First-principles data

According to r2SCAN meta-GGA, HfV2S4 [Pmna] has a net moment of 0.0 μB/atom.
At the r2SCAN meta-GGA level, WCoP<sub>2</sub> [P6<sub>3</sub>/mmc] shows an energy of formation of -0.5 eV/atom.
According to HSE06 hybrid DFT, K<sub>2</sub>FeVS<sub>4</sub> [P4<sub>2</sub>22] has a volume of 25 Å³/atom.
According to DFT (PBE), LaCuS<sub>2</sub> [P2<sub>1</sub>/c] has a density of 5.28 g/cm³, an energy above competing phases of -31 meV/atom and a cohesive energy of 4.94 eV/atom. In experiments on it, the density is 5.29 g/cm³ (monoclinic, single crystal, directly measured density).
At the r2SCAN meta-GGA level, lanthanum metaborate [P6<sub>3</sub>] shows an energy of formation of -2.9 eV/atom.
At the r2SCAN meta-GGA level, Zn2CoO3 [Cmc21] shows an energy of formation of -1.4 eV/atom.
According to HSE06+D3, SrBiO<sub>2</sub>Cl [Cmcm] has an energy of formation of -2.2 eV/atom.
According to r2SCAN meta-GGA, Li4CoO4 [P-1] has a net moment of 0.0 μB/atom.
According to r2SCAN meta-GGA, ZrPd3Cd2 [P-3m1] has a net moment of 0.0 μB/atom.
At the HSE06 hybrid DFT level, Na2CO3 [P63/mmc] shows a calculated band gap of 5.1 eV.
According to r2SCAN+rVV10, Pa<sub>2</sub>RhSb<sub>4</sub> [P-4m2] has a density of 10.06 g/cm³, an energy above competing phases of 13 meV/atom, a cohesive energy of 5.11 eV/atom and a states at Fermi level of 0.40 per eV per atom.
According to r2SCAN meta-GGA, KCrTi<sub>3</sub>O<sub>8</sub> [Cm] has a volume of 12 Å³/atom.